Computed values

| Compound | Case | Theory | Remark | Surface energy (mean of both faces) [J/m²] | Energy relative to the bulk monoclinic (P21/c) phase [meV per cation] |
|---|---|---|---|---|---|
| substrate-free HfO₂ film 2 cation layers thick, cut parallel to the (110) plane of the tetragonal P42/nmc crystal | orientation given in the axes of a 3.6 × 3.6 × 5.2 Å cell, both faces clean, constrained to its original symmetry | one-shot HSE06 on r²SCAN+rVV10 orbitals and geometries | not checked against measurements; keeps its phase only while its symmetry is held | 2.81 | 2438.0 |